formula  case  theory  remark  E(+2/+1) − EV in terms of the 4H-SiC valence band edge [eV]  +2/+1 defect level measured down from the conduction-band bottom of 4H-SiC [eV]  E(+2/+1) − EV, with EV of amorphous SiO₂ [eV]  CTL (+2/+1) depth below the a-SiO₂ CBM [eV]
carbon interstitial (C_i) in the vicinity of the SiO₂–4H-SiC(11̄00) interface  d = 1.2 Å into a-SiO₂ (interface 2), coordination 1 C + 3 Si for charge +2 and 4 Si for charge -2  hybrid DFT (HSE06)  one site in one model; includes a wider rearrangement of the stack; its rebonding leaves an atom further out short of a bond; the defect moves or rebonds away from this site; its depth differs with its charge; this method missed its lab check  0.13  3.00  2.63  4.84